Crystal, Symmetry, Method, Remark, Formation energy per atom [eV atom⁻¹]
PdSiGe, Pmn21, OFR2, -, -0.22
ScAg₄, I4/m, GGA-PBEsol, -, -0.24
CoAgB, P4/nmm, HSE06, doubtful: it includes the strain energy of another functional's geometry, 0.29
AuLaSe₂, Pnnm, r²SCAN, -, -1.47
Ta₃C₂Si, P6₃/mmc, r²SCAN+SOC, -, -0.61
NiIrMnTi, Pmmm, r²SCAN+rVV10, not the ground state, -0.59
Zn2InNO2, Cmc21, vdW-DF-cx, -, -1.18
YAuSTe, R-3m, HSE06, -, -1.25